Simulation summary

DD-PBE0 on HSE06 geometries predicts that In on the Sn site paired with In on the Sn site in rutile stannic oxide (P4<sub>2</sub>/mnm) (charge -1, spin 1/2, about Cs symmetry, nucleus: Sn with 6 O at 2.05 to 2.08 Å, 4.76 Å from the atom with the most spin, mean of 2 alike) (remark: the isotropic part lacks core polarization) has an isotropic ¹¹⁹Sn hyperfine coupling a of 15.3 MHz and an axial ¹¹⁹Sn hyperfine coupling b (A∥ = a + 2b) of -0.97 MHz.